First-principles data

formula & system & method & remark & result \\
\hline
amorphous HfOF2 & ligand transfer F* + SiCl4 → Cl* + SiFCl3, which hands Cl to a top Hf atom (originally bonded to 6 F), 1.39 nm² cell & r2SCAN+rVV10 & one site of one small amorphous model & chlorine-hafnium distance in the transition-state geometry, for the bond that forms 2.59 Å; silicon-fluorine distance in the transition-state geometry, for the bond that forms 1.75 Å; silicon-chlorine distance in the transition-state geometry, for the bond that breaks 2.29 Å; F-Hf distance at the transition state, a bond that the reaction breaks, shorter of two 2.21 Å; r‡(F-Hf), longer of two cleaved bonds 3.85 Å; lower limit of the imaginary vibrational frequency at the transition state 59 1/cm \\
HfF4(100) & ligand transfer F* + SOCl2 → Cl* + SOFCl, which hands Cl to a top Hf atom (originally bonded to 6 F), 1.52 nm² cell & r2SCAN+rVV10 & - & chlorine-hafnium distance in the transition-state geometry, for the bond that forms 2.42 Å; sulfur-fluorine distance in the transition-state geometry, for the bond that forms 2.30 Å; sulfur-chlorine distance in the transition-state geometry, for the bond that breaks 3.15 Å; fluorine-hafnium distance in the transition-state geometry, for the bond that breaks 2.00 Å; lower limit of the imaginary vibrational frequency at the transition state 184 1/cm \\
F-covered monoclinic HfO$_2$(-111), 18.3 F atoms/nm² & ligand transfer F* + GeCl4 → Cl* + GeFCl3, which hands Cl to a top Hf atom (originally bonded to 5 F and 3 O), 1.31 nm² surface cell & r2SCAN+rVV10 & the starting site has a lower form; the surface is metastable, as it has a lower form & chlorine-hafnium distance in the transition-state geometry, for the bond that forms 2.63 Å; germanium-fluorine distance in the transition-state geometry, for the bond that forms 1.86 Å; germanium-chlorine distance in the transition-state geometry, for the bond that breaks 2.65 Å; fluorine-hafnium distance in the transition-state geometry, for the bond that breaks 2.17 Å; lower limit of the imaginary vibrational frequency at the transition state 51 1/cm \\